* bare monoclinic HfO2(001), F atom (bonded to 2 Hf of the surface) of reacted SiF4 (split into F3Si (on Hf and O) and F (on Hf)), coverage 0.95 per nm²: r2SCAN ΔSCF on r2SCAN+rVV10 geometries (remark: not checked against measurements; the surface is metastable, as it has a lower form; other products may be lower) chemical shift ΔEb of the fluorine 1s binding energy relative to fluorine bonded to silicon in SiF4 vapour -3.97 eV, F 1s CLS in the initial-state approximation, relative to F bonded to Si in isolated SiF4 molecules -1.26 eV, final-state component ΔE_final of the F 1s shift from F bonded to Si in SiF4 gas -2.71 eV